## H-passivated InN(0001), except at the reaction site, reaction C2H5* → C2H5(g) (desorption of a radical) at a surface In atom, 3/4 ML H, with an H-terminated In neighbour, 1.30 nm² supercell
r2SCAN+rVV10 results
remark: not checked against measurements
desorption energy (E_des): 2.10 eV